DFT results

compound, symmetry, theory, result, observed
Li2Ac3Rh7, Cm, r2SCAN, D_calc 10.41 g/cm³; atomisation energy per atom 4.76 eV per atom; DOS at the Fermi level 0.66 per eV per atom, -
t-BaSnF4, -, r2SCAN+rVV10, D_calc 5.49 g/cm³; energy above the convex hull of competing phases -40 meV/atom; atomisation energy per atom 4.93 eV per atom, "density = 5.15 g/cm³ (tetragonal, X-ray density)"
InOCl, Pmmn, r2SCAN, D_calc 4.53 g/cm³; energy above the convex hull of competing phases -11 meV/atom; atomisation energy per atom 3.84 eV per atom, density = 4.64 g/cm³
KLu2AgS4, R3m, r2SCAN, D_calc 5.51 g/cm³; energy above the convex hull of competing phases 10 meV/atom; atomisation energy per atom 4.84 eV per atom, -
double perovskite Na2LiAlH6, -, r2SCAN, D_calc 1.48 g/cm³; energy above the convex hull of competing phases -11 meV/atom; atomisation energy per atom 2.44 eV per atom, density = 1.405 g/cm³
La2MgAl2S7, P-42_1m, r2SCAN, D_calc 3.27 g/cm³; atomisation energy per atom 4.96 eV per atom, -
Heusler Ni2TaAl, -, r2SCAN, D_calc 10.34 g/cm³; energy above the convex hull of competing phases 13 meV/atom; atomisation energy per atom 5.69 eV per atom; DOS at the Fermi level 0.51 per eV per atom, -
Tl2MoO6, I-42m, r2SCAN+U, D_calc 7.90 g/cm³, -